Calculated properties

When BaCo2P4 in I4/mmm is calculated with PBEsol+DMFT, the maximum long-time d-shell magnetic moment in the paramagnetic phase is 0.205 Bohr magnetons and the highest instantaneous on-site magnetic moment of the d electrons is 1.364 Bohr magnetons.

When the (110) surface of CrIrAl2 in Fm-3m (6.4 Å film) is calculated with PBEsol+DMFT, the maximum long-time d-shell magnetic moment in the paramagnetic phase is 3.893 Bohr magnetons and the highest instantaneous on-site magnetic moment of the d electrons is 4.048 Bohr magnetons.

We ran PBEsol+DMFT on the point defect V(Sr)[0] (site 1 of 2) in Sr3Fe2GaO9 in P-3m1 (45-atom host supercell) and found that its maximum long-time d-shell magnetic moment in the paramagnetic phase is 3.075 Bohr magnetons and its highest instantaneous on-site magnetic moment of the d electrons is 3.322 Bohr magnetons.

When a (10-10)-oriented surface of Sc3FeIn3Ge2 in P-62m (6.1 Å thick) is calculated with PBEsol+DMFT, the maximum long-time d-shell magnetic moment in the paramagnetic phase is 1.659 Bohr magnetons, the highest instantaneous on-site magnetic moment of the d electrons is 2.186 Bohr magnetons and the quasiparticle mass enhancement is 2.923.

When the point defect Ga(Ni) in CuAl2-type Ta2Ni in I4/mcm (1 out of 8) is calculated with PBEsol+DMFT, the maximum long-time d-shell magnetic moment in the paramagnetic phase is 0.053 Bohr magnetons and the highest instantaneous on-site magnetic moment of the d electrons is 1.088 Bohr magnetons.

When the point defect Si(Al) in Ti2AgAl3 in R-3m (1 out of 12) is calculated with PBEsol+DMFT, the maximum long-time d-shell magnetic moment in the paramagnetic phase is 0.410 Bohr magnetons and the highest instantaneous on-site magnetic moment of the d electrons is 1.700 Bohr magnetons.

When Co3Al4 in R-3m is calculated with PBEsol+DMFT, the maximum long-time d-shell magnetic moment in the paramagnetic phase is 0.165 Bohr magnetons, the highest instantaneous on-site magnetic moment of the d electrons is 1.338 Bohr magnetons and the quasiparticle mass enhancement is 1.345.

When TiAu2 in I4/mmm is calculated with PBEsol+DMFT, the maximum long-time d-shell magnetic moment in the paramagnetic phase is 0.420 Bohr magnetons and the highest instantaneous on-site magnetic moment of the d electrons is 1.685 Bohr magnetons.